crystal & method & remark & valence offset (film less substrate) [eV] & conduction offset (film less substrate) [eV] \\
\hline
As$_{2}$Te$_{3}$(100) [C2/m]/RbErS$_{2}$(10$\bar{1}$1) [R$\bar{3}$m] junction, fit 2 & r2SCAN+rVV10 with HSE06 band edges & 4f levels left out & 0.877 & -1.62 \\
CuI(0001)A [P6$_{3}$mc]/WSe$_{2}$(0001) [P6$_{3}$/mmc] junction & r2SCAN+rVV10 with HSE06 band edges & - & 0.558 & 1.74 \\
P-1 HfZrO4(001) [baddeleyite (001)] on P2/c YTaO4(001) & r2SCAN+rVV10 with HSE06 band edges & - & 0.405 & 0.141 \\
RbHoSe$_{2}$(10$\bar{1}$1) [R$\bar{3}$m]/ZnO(10$\bar{1}$0) [P6$_{3}$mc] junction & r2SCAN+rVV10 with HSE06 band edges & 4f levels left out & 1.06 & 1.11 \\